Computed values

Q: What does transition-state theory on optB88-vdW//r2SCAN+rVV10 (no better than guessing on published processes) give for the initial uptake of MoO2Cl2 after the inhibitor methanesulfonic acid (100 Pa; a full layer wherever it stays) on Mo(110) (bare) against a-Si3N4 terminated by NH2 at 4.3 per nm² and NH at 4.3 per nm² (precursor supplied at 10 Pa) (remark: r2SCAN+rVV10 missed its lab check on sticking probabilities; first steps on ideal surfaces, not a film's selectivity; one patch of a glass that a learned potential made; the limits are for a further step that takes 1 s or no time; the slab has a lower form; this approach missed its lab check on selectivity; uptake on Mo(110) is rough; uptake on Si3N4 may be too high)?
A: The lower bound on the orders of magnitude by which uptake is faster on Mo(110) than on Si3N4 at 250 °C is -1.4, the lower bound on the orders of magnitude by which uptake is faster on Mo(110) than on Si3N4 at 400 °C is -3.9, the lower bound on the orders of magnitude by which uptake is faster on Mo(110) than on Si3N4 at 550 °C is -5.6, the upper end of the range of log10(rate on Mo(110) / rate on Si3N4) for uptake at 250 °C is 4.5, the upper end of the range of log10(rate on Mo(110) / rate on Si3N4) for uptake at 400 °C is 3.6 and the upper end of the range of log10(rate on Mo(110) / rate on Si3N4) for uptake at 550 °C is 3.0.